DFT results

WC predicts that Sc<sub>6</sub>AlSnC<sub>2</sub> (Fm-3m) (remark: doubtful: it includes the strain energy of another functional's geometry) has an energy of mixing from Sc3AlC and Sc3SnC in the Pm-3m structure of -17.02 meV/atom.